First-principles data

According to HSE06 on r²SCAN geometries, (01-12) cleavage through a layer of interstitial H in Al2O3 (R-3c) (corundum structure, 4.1 H/nm² (1 per primitive surface cell), charge-neutral cell, cleaved between atomic planes spaced 1.35 Å apart, both surfaces O-terminated) (remark: not checked against measurements; may depend on the slab's thickness) has a change in relaxed work of separation per H atom (bulk-to-surface segregation energy, negative if embrittling) of -2.17 eV, a relaxed (W_sep − W_sep,pure)/W_sep,pure of -39.3 % and a relaxed W_sep (total for the two surfaces) of 2.21 J/m2. At the HISS level, the (Zr_Si–As_Si) defect complex in α-quartz SiO2 (M_tot = 0 μ_B at q = +1, M_tot = 1 μ_B at q = 0) (remark: one charge is never the lowest (negative U); one vibration describes it poorly; such values missed their lab check) shows an electron–phonon coupling strength (Huang–Rhys factor) in charge state +1, from the geometry of charge state 0 of 130, a ħΩ (charge +1, +1/0 configuration coordinate) of 24 meV, an electron–phonon coupling strength (Huang–Rhys factor) in charge state 0, from the geometry of charge state +1 of 100, a ħΩ (charge 0, +1/0 configuration coordinate) of 27 meV and a full width at half maximum of the emission band at 0 K for hole capture at charge 0 of 0.68 eV.